crystal; symmetry; method; remark; result
AgCu₂PS₄; I4̄2m; PBEsol; -; volume 17.9 Å³/atom
potassium gallium selenide (KGaSe₂); C2/c; r2SCAN; -; calculated smallest direct gap 2.986 eV
CaLaPdZn intermetallic; Amm2; PBEsol; without LO-TO splitting; highest zone-center phonon 189 cm-1
Ti6AgGe; P-6m2; PET-OMat-S (machine-learned potential); -; "elastic constant C44 47.06 GPa; Poisson's ratio (Hill average) 0.330; longitudinal speed of sound in a polycrystal 5.505 km/s; transverse speed of sound in a polycrystal 2.771 km/s; elastic Debye temperature 362.3 K"